Calculated properties

[ωB97M-V/SMD//B3LYP-D4] transition state in the aqueous cleavage of the Ge-H bond of GeH2(SiH3)-H (a cluster model of SiGe) by water (helped by H3PO4), 3 further explicit waters, etchant at 1 mol/L, direct path with no adduct; at this point: Ge-O forms, Ge-H breaks and 2 H transfers: Wiberg bond index (WBI) for the Ge-H bond to the departing group = 0.37, intrinsic atomic orbital (IAO) charge on the Ge center = 0.47 e, IAO charge on the leaving H = -0.15 e, Wiberg bond index of the forming Ge–O bond = 0.27